Calculations on the recoil ejection of Al from the surface of clean (10-10) surface of AlN (Al recoil of 15.51 eV, one trajectory, polar 25° from the outward normal, azimuth random among open directions, Al 0.21 Å below the topmost atom with 3 bonds to surface N atoms, 0.93 nm² cell, 0 K) with r2SCAN molecular dynamics yield a kinetic energy of the Al along the normal (at 6.11 fs) of 11.32 eV, a kinetic energy of the Al along the normal (at 11.86 fs) of 9.15 eV, a kinetic energy of the Al along the normal (at 18.24 fs) of 7.10 eV, a kinetic energy of the Al along the normal (at 25.38 fs) of 5.50 eV, a kinetic energy of the Al along the normal (at 34.5 fs) of 4.29 eV and a kinetic energy of the Al along the normal (at 43.03 fs) of 3.33 eV.